DFT results

PBEsol gives tungsten chromium boride (WCr$_2$B$_3$) (Cmcm, No. 63) an energy of formation of -0.51 eV per atom.
PBE+U predicts that bismuth cobalt fluoride (BiCo$_3$F$_{12}$) (Im$\bar{3}$m, No. 229) has an energy of formation of -2.28 eV per atom.